Within r²SCAN+rVV10 with HSE06 band edges, a Zr₉S₂(001) [I4₁/amd] contact on CdZnTe₂(001) [P-4m2] [zincblende (100)] (remark: this method failed a lab check: a barrier's change between two metals on one substrate) is found to have a Φ_Bn of 0.65 eV and a Φ_Bp of 0.88 eV.